Computed values

| formula | space group | functional | density of states at the Fermi energy including spin-orbit interaction [per eV per atom] |
|---|---|---|---|
| La3SbP2 | Immm | r²SCAN+rVV10 | 0.07 |
| Hf3TiAs2P2 | P3m1 | DFT (r2SCAN) | 0.27 |